amorphous In-Ga-Zn oxide (In:Ga:Zn = 1:1:4), metal atom (of those within 4 Å) whose 1s level changes most at interstitial H (charge +1) by LAK on r2SCAN geometries (remark: such values missed their lab check; a learned potential made the glass; some sites include a lasting rearrangement of the glass) → average magnitude of C_Q(⁶⁷Zn) over 8 such Zn sites 24.5 MHz, ⁶⁷Zn NMR quadrupolar coupling magnitude abs(C_Q), lowest of 8 Zn sites 7.3 MHz, max abs(C_Q) of ⁶⁷Zn over 8 sites where the atom is Zn 57.8 MHz, standard deviation (1σ) of the magnitude of the ⁶⁷Zn quadrupolar coupling constant C_Q over 8 Zn sites 15.4 MHz
amorphous mixed oxide of indium, gallium and zinc in the atomic proportions 5:1:3, nearest metal to an H on metal at interstitial H (charge -1) by r²SCAN (remark: such values missed their lab check; a learned potential made the glass; some sites include a lasting rearrangement of the glass; most sites probably have a lower form) → average magnitude of C_Q(⁶⁷Zn) over 7 such Zn sites 18.8 MHz, ⁶⁷Zn NMR quadrupolar coupling magnitude abs(C_Q), lowest of 7 Zn sites 8.2 MHz, max abs(C_Q) of ⁶⁷Zn over 7 sites where the atom is Zn 32.3 MHz, standard deviation (1σ) of the magnitude of the ⁶⁷Zn quadrupolar coupling constant C_Q over 7 Zn sites 8.4 MHz, size of the quadrupole coupling C_Q of ⁶⁷Zn (mean over the 3 sites where it's bonded to 3 O and 1 H) 15.1 MHz, size of the quadrupole coupling C_Q of ⁶⁷Zn (mean over the 4 sites where it's bonded to 4 O and 1 H) 21.5 MHz